{"compound": "Lu2Si3N4O3", "space_group": "P-421m", "system": "(100) surface, 7.6 Å film", "method": "MACE-MPA-0 (machine-learned potential)", "surface formation energy [J/m2]": 2.1}